First-principles data

HSE06 gives yttrium and tantalum co-doped Hf0.5Zr0.5O2, monoclinic P21/c polymorph, 6.25% and 6.25% of cation sites respectively (stress-free, one quasi-random Hf14Zr14Y2Ta2O64 cell) (remark: not checked against measurements) a mean optical permittivity of 4.39. r²SCAN predicts that a freestanding [110]-oriented nanowire, 0.44 nm in diameter, of elemental tantalum (space group Im-3m) (4 atoms per repeat) (remark: its spin cancels within each atom; magnetic here, unlike the bulk, perhaps spuriously; another spin state competes) has a largest atomic magnetic moment of 0.00 μB.